Computed values

Task: estimate the RPBE on r²SCAN geometries result for Li diffusion by exchange with a vacancy in divanadium nitride (V2N) (P-31m) (on V's site, paired with a vacancy of V, rich limits set by the pure elements or spontaneous vacancies, ignoring other compounds) (remark: the same calculation in r2SCAN missed its lab check; a structure wasn't relaxed in its final electronic state; diffusion in real samples may be far faster).
Answer: activation energy of diffusion with equilibrium vacancies, V-rich 4.89 eV and activation energy of diffusion with equilibrium vacancies, N-rich 3.62 eV

Q: What does RPBE on r²SCAN geometries give for vanadium at the Al position in gold dialuminide (AuAl2) (Fm-3m) (remark: not checked against measurements)?
A: The defect formation energy of dissolved V, chemical potentials fixed by bulk V and bulk Al is 1.46 eV.

Task: estimate the r²SCAN+rVV10 result for a single Ta adatom on 3% biaxially tensile-strained Ti(0001) (remark: this method missed its lab check on metal adatoms; functionals disagree on its spin).
Answer: adsorption energy referenced to the isolated gas-phase atom (negative if bound) -5.842 eV

Task: estimate the PBEsol on HSE06 geometries result for Pd_Mg in rock salt magnesium monoxide (charge -1, spin 1/2, about D4h symmetry, nucleus: O with 5 Mg at 1.99 to 2.12 Å and 1 Pd at 2.24 Å, 2.24 Å from the atom with the most spin, mean of 4 alike).
Answer: ¹⁷O isotropic hyperfine coupling constant -44.8 MHz, ¹⁷O anisotropic hfi parameter (A∥ − a)/2 -11.8 MHz, CQ(¹⁷O) -1.64 MHz and site spin magnetisation (Voronoi-cell integration) 0.071 electrons

Task: estimate the PBEsol (partly with r²SCAN force constants) + T-matrix and Boltzmann transport result for Ni_i in wurtzite gallium mononitride (neutral, 1e20 defects/cm³) (remark: the same calculation in r2SCAN missed its lab check; rough, as an atom is too loosely held to be harmonic).
Answer: κL (⊥ c, 300 K) 69.9 W/(m·K) and lattice thermal conductivity along the c axis at 300 K 77.6 W/(m·K)

Task: estimate the TASK result for regular Si-Si bond + 2 F, near the SiO2/Si0.5Ge0.5(001) interface (Si0.5Ge0.5 strained to Si) (1.6 Å into the Si0.5Ge0.5 from interface 1) (remark: one site in one model; shallow levels aren't counted; its depth differs with its charge).
Answer: stable charge from the valence band maximum to the conduction band minimum of Si0.5Ge0.5 0.00 e

Q: What does HSE06 give for a nearest-neighbor V_O–Y_Zr pair in m-zirconium(IV) oxide (charge 0, spin 1/2, on the O site with 3 Zr at a mean 2.09 Å, about C1 symmetry)?
A: The total spin population on the O atoms is 0.30 electrons, the total spin population on the Y atoms is 0.14 electrons and the total spin population on the Zr atoms is 0.56 electrons.

Q: What does optB88-vdW on rev-vdW-DF2 geometries give for an ordered monolayer of the phosphonic acid C2H7O3P (R-PO(OH)2 → RPO3H* + ½ H2, R = ethyl) on bare RuAl(110) (3.19 molecules per nm², 2 per cell) (remark: this kind of calculation missed its lab check; r2SCAN+rVV10's magnetism here may be an artefact; such changes were mostly too negative; noisy by about 0.05 eV)?
A: The work function shift relative to the uncoated surface is -1.47 eV.

Q: What does r²SCAN give for an In atom (bonded to 6 O; to 5 O without the defect; 3.12 Å from the defect) at interstitial H (charge +1; as a hydroxyl; nearest metals In at 2.8 Å, In at 2.9 Å, In at 2.9 Å, In at 3.0 Å and In at 3.0 Å) in amorphous In-Ga-Zn-O (In:Ga:Zn = 10:1:1) (remark: not checked against measurements; a learned potential made the glass; includes a lasting rearrangement of the glass; without the cell's charged background, about 0.2 eV higher per unit of positive charge; with the core hole its sign may differ)?
A: The initial-state In 1s binding energy relative to the average for indium in the defect-free film is 0.15 eV and the In 1s binding energy shift in the initial-state approximation, relative to the same atom without the defect is 0.19 eV.

Q: What does HSE06-D3(BJ)//r²SCAN+rVV10 give for the reaction Hf* + 4 Cl* + PF3(g) → Hf vacancy + HfCl4(PF3)(g) at a top Hf atom (originally bonded to 4 O and 3 Cl) on HfO2(-111) (monoclinic, chlorinated surface, 9.2 Cl/nm²) (1.31 nm² cell) (remark: not checked against measurements; includes the strain of a crowded layer; may include a rearrangement of the surface)?
A: The overall reaction energy, normalised to the number of atoms removed is 1.58 eV.

Task: estimate the r²SCAN result for an O atom (bonded to 1 Ga and 2 Zn; 3.30 Å from the defect) at an O vacancy (charge 0; the missing O was bonded to 1 Ga and 3 Zn; nearest metals Zn at 1.6 Å, Zn at 1.7 Å, Ga at 1.8 Å, Zn at 2.3 Å and Zn at 3.5 Å) in amorphous Ga-Zn oxide (Ga:Zn = 1:2) (remark: not checked against measurements; a learned potential made the glass; with the core hole its sign may differ).
Answer: initial-state O 1s binding energy relative to the average for oxygen in the defect-free film 0.30 eV and O 1s binding energy shift in the initial-state approximation, relative to the same atom without the defect -0.06 eV

Q: What does r²SCAN+rVV10 give for the reaction Zr(tfac)3* + F* → Zr vacancy + ZrF(tfac)3(g) (tfac = trifluoroacetylacetonate) at a top Zr atom (originally bonded to 6 F; already out on the surface, 6.4 Å from its lattice site) on fluorinated monoclinic ZrO2(-111) surface at a F coverage of 18.0 nm⁻² (in a rebuilt form of the surface, 1.33 nm² cell) (remark: not checked against measurements; crowded by its periodic images; includes a rearrangement of the surface; the surface has many rebuilt forms, and lower ones may exist; the surface is metastable, as it has a lower form)?
A: The E_des of the etch product is 3.51 eV.